{"compound": "amorphous InGaZnO4 of low density (4.75 g/cm³)", "system": "O atom (bonded to 2 In and 1 Ga at 1.85 to 2.17 Å), defect-free, quenched sample 5", "method": "DFT-r2SCAN", "remark": "such values missed their lab check; a learned potential made the glass", "¹⁷O C_Q [MHz]": -3.91, "quadrupole asymmetry parameter η": 0.56}